Q: What does DFT (PBEsol) give for PbBa$_2$As$_2$ in Cmc2$_1$, #36?
A: The a is 4.471 Å, the lattice constant b is 20.64 Å, the unit cell dimension c is 7.213 Å, the ρ is 6.303 g/cm^3 and the mean nearest-neighbour distance is 2.991 Å.

Q: What does r2SCAN meta-GGA give for Ge$_2$HfTiO$_6$ in P4/mmm, #123 (cell parameters taken from Sn$_2$HfTiO$_6$)?
A: The electron effective mass is 0.28 m_e.

Q: What does r²SCAN+SOC give for a two-dimensional structure of HfTe$_2$I$_2$?
A: The E$_{vac}$ − E$_{VBM}$ is 5.3 eV.

Q: What does DFT-LDA give for PbCsBr$_3$ in Amm2, #38 (remark: doubtful: it includes the strain energy of another functional's geometry)?
A: The structural energy difference relative to the Pm$\bar{3}$m form is -27.43 meV per atom.

Task: estimate the PET-MAD-S 1.6 (machine-learned potential) result for Hg$_7$MgS$_6$Se$_2$ in P3m1, #156.
Answer: polycrystalline shear modulus in the Voigt-Reuss-Hill approximation 13.63 GPa, Hill Young's modulus E$_H$ 37.63 GPa, elastic modulus C$_{11}$ 71.91 GPa, elastic modulus C$_{12}$ 46.74 GPa, elastic modulus C$_{13}$ 37.66 GPa and elastic modulus C$_{33}$ 82.06 GPa

Q: What does DFT (PBEsol) give for CdZnSeTe in P3m1?
A: The mean atomic volume is 28 Å3/atom.

Q: What does DFT (PBEsol) give for NiCoSi$_4$ in R$\bar{3}$m, #166 (under biaxial strain of +1% in the (10$\bar{1}$0) plane)?
A: The mean atomic volume is 13 Å3/atom.

Q: What does r2SCAN meta-GGA give for ScInAlN3 in Imm2?
A: The calculated bandgap is 2.4 eV.